First-principles data

* AuCuSn₈ (space group C222, no. 21), uniaxial strain ε = +2% along [100]: GGA-PBEsol energy relative to the unstrained structure 1.762 meV per atom, uniaxial stress σ (positive in tension) 1.315 GPa